Within GGA-PBEsol, a sheet of SnNb2Te6 is found to have a formation enthalpy of -0.29 eV atom⁻¹.